polar orthorhombic HfO2 (space group Pca21), Ta–Zr complex (Ta_Hf–Zr_Hf), net charge -1, spin quantum number 1, approx. C1 local symmetry | hybrid DFT (HSE06) (remark: the electron may be partly the host's own) | integrated spin density summed over all Hf sites: 0.14 electrons | integrated spin density summed over all O sites: 0.51 electrons | integrated spin density summed over all Ta sites: 1.31 electrons | integrated spin density summed over all Zr sites: 0.05 electrons
HfSiO4 (space group I41/amd), Ti on Hf's site next to a vacancy of O, charge -1, spin 1/2, about Cs symmetry | r²SCAN on HSE06 geometries | integrated spin density summed over all Hf sites: 0.00 electrons | integrated spin density summed over all O sites: 0.05 electrons | integrated spin density summed over all Si sites: -0.01 electrons | integrated spin density summed over all Ti sites: 0.95 electrons